DFT results

Hg2P2Se5S (space group Cc) by r²SCAN+rVV10 => mean atomic volume 25 Å^3/atom